Calculated properties

Within GFN1-xTB (tight binding), MoSSe (P-6m2, no. 187) (P-6m2 configuration, 5% heteroatomic pairs) (remark: doubtful: it relaxed to a cell whose proportions differ from the given one's by over 8%) is found to have a V/N of 19.1 Å³ per atom.

Zr4Cr4Si5P2 (I4/mmm) was studied in DFT (PBE), where its maximum spin magnetic moment on a single atom equals 0.000 μ_B.

KSe4Cl (F-43m) (at 4.5 GPa) was studied in DFT (PBE), where its calculated band-gap energy equals 0.00 eV.

the magnesium sulfide MgS2 (R-3m, no. 166) ([0001]–[1-100] shear strain: +3%) was studied in GW (G0W0@PBE), where its calculated lowest direct bandgap equals 2.471 eV.

ordered CuS0.5Se0.5 (P3m1, no. 156) (-0.75% equibiaxial strain in (0001)) was studied in DFT-LDA, where its V/N equals 17.0 Å³ per atom.

Within DFT (PBE), CdZnSSe (P3m1) is found to have a CBM effective mass of 0.10 mₑ.

Within DFT (r2SCAN), a two-dimensional (2D) nanosheet of AlCuPBr (-0.5% in-plane biaxial strain) (remark: doubtful) is found to have a DOS near E_F (about ±0.2 eV) of 0.461 states/eV per atom.

FeCo3PdNi3 (P-4m2) (+1.2% uniaxial strain along [001]) was studied in DFT (PBEsol), where its V/N equals 11.1 Å³ per atom.

Within DFT (PBEsol), AlN (Fm-3m) (+1.2% shear strain between [001] and [110]) (remark: doubtful: differences from other cells or methods may come from unequal k-meshes, smearings or other settings) is found to have a lowest ω_opt(Γ) (< 0 if imaginary) of 464.6 cm⁻¹.

Ge6TeS2Se3 (Cm, no. 8) was studied in HSE06@PBE, where its calculated band-gap energy equals 0.26 eV.

BaLaAu10 intermetallic (Pmmm, no. 47) was studied in PET-MAD-S 1.6 (machine-learned potential), where its V/N equals 21.9 Å³ per atom.

LiBSe2 (P3m1, no. 156) (under biaxial strain of +3% in the (0001) plane, other dimensions fixed) was studied in DFT-LDA (remark: without LO-TO splitting), where its highest optical phonon frequency at Γ equals 763 cm⁻¹.

Within DFT (r2SCAN), SnHf2GeO8 (Cmmm, no. 65) (under biaxial strain of +1.5% in the (010) plane, other dimensions fixed) is found to have a hole effective mass m_h* harmonically averaged over directions of 1.763 mₑ.

the zirconium titanium vanadium nitride ZrTi3V2N6 (Pmm2, no. 25) (+0.8% equibiaxial strain in (001)) was studied in DFT (PBEsol), where its DOS near E_F (about ±0.4 eV) equals 0.587 states/eV per atom, its E_strained − E_unstrained equals 2.149 meV per atom and its direction-averaged in-plane stress σ_ip (positive for tension) equals 4.568 GPa.

the tin mercury selenide SnHgSe2 (Cm, no. 8) (-0.5% equibiaxial strain in (001)) was studied in r2SCAN+D3(BJ), where its calculated lowest direct bandgap equals 0.696 eV.

GaBi (gallium bismuthide) (F-43m, no. 216) (same cell size and shape as GaSb) was studied in SevenNet-0 (machine-learned potential) (remark: without LO-TO splitting), where its highest optical phonon frequency at Γ equals 177 cm⁻¹.